erbium orthoborate (R3̄c, no. 167) / r2SCAN / modulus of rigidity 66 GPa / tensile modulus 174 GPa